Within SevenNet-0 (machine-learned potential), vanadium incorporated on the silicon sublattice in orthorhombic zinc silicon nitride (substituted fraction x = 1/8) is found to have a substitution energy of 1.82 eV.

Within HSE06, a (11-20) slab of NiPtBi2 in P-3m1 (4.3 Å thick) is found to have a mean density of states in a window of roughly ±0.2 eV centred on EF of 0.337 states/eV per atom.

Li substituting for Mg in Ba3MgO in Pm-3m (1 in 8) was studied in LDA (remark: doubtful: it includes the strain energy of another functional's geometry), where its substitution energy equals 0.29 eV.

Within DSH, hafnium incorporated on the zinc sublattice in kesterite CZTS (substituted fraction x = 1/5) is found to have a calculated HOMO-LUMO gap of 0.099 eV.